DFT results

tetragonal Cu4Mn2Ba3As2Te4(001) (#139) by r2SCAN+rVV10 (remark: may be polar) -> surface energy σ 1.41 J/m²